Sc3MgC [Pm-3m], (100) surface by r²SCAN → surface energy γ 1.20 J m-2
Co2NbGa [Fm-3m], (110) surface by r2SCAN+rVV10 → surface energy γ 2.78 J m-2
Ga<sub>3</sub>Cu<sub>2</sub>Dy<sub>3</sub>(021) [Cmcm] by r²SCAN → surface energy γ 1.36 J m-2
SrLaNiTaO₆ (31-1) surface [Cm, No. 8] by r2SCAN+U → surface energy γ 1.26 J m-2
YTi4N5 [Immm], (001) surface by r²SCAN → surface energy γ 1.38 J m-2
Sc<sub>5</sub>Te<sub>3</sub>(021) [Pnma] by r²SCAN → surface energy γ 0.74 J m-2
Mn<sub>5</sub>Si<sub>2</sub>(110) [P4<sub>1</sub>2<sub>1</sub>2] by r²SCAN → surface energy γ 1.62 J m-2
CdHgMg<sub>2</sub>Se<sub>4</sub>(102) [I-42m] by r²SCAN → surface energy γ 0.40 J m-2
SnGa<sub>2</sub>MgAs<sub>4</sub>(100) [I-4] by r²SCAN → surface energy γ 0.77 J m-2
Ag2PtF6 [R-3], (0001) surface by r2SCAN+D4 → surface energy γ 0.19 J m-2
Sn<sub>2</sub>La<sub>5</sub>Ge(201) [Pbam] by r2SCAN+rVV10 → surface energy γ 0.93 J m-2
AgLa<sub>2</sub>N(021) [Cmcm] by r²SCAN → surface energy γ 0.84 J m-2